First-principles data

Compound & Symmetry & Theory & Remark & Alloy formation enthalpy from the Cm parent compounds In3Al2PAs4 and Ga3Al2PAs4 [meV per atom] \\
\hline
In2GaAl2PAs4 & Cm & PBEsol+D3(BJ) & doubtful: it includes the strain energy of another functional's geometry & 6.009 \\